Simulation summary

## amorphous InGaZnO4, Zn atom (bonded to 5 O; 3.03 Å from the defect) at an O vacancy holding two H (charge +2; as one H on metal and a hydroxyl; the missing O was bonded to 3 In and 1 Zn; nearest metals Zn at 1.7 Å, In at 2.2 Å, In at 2.3 Å, In at 2.5 Å and Zn at 3.0 Å)
HSE06 on r²SCAN geometries results
remark: such values missed their lab check; a learned potential made the glass
nuclear quadrupole coupling constant C_Q of ⁶⁷Zn: 21.7 MHz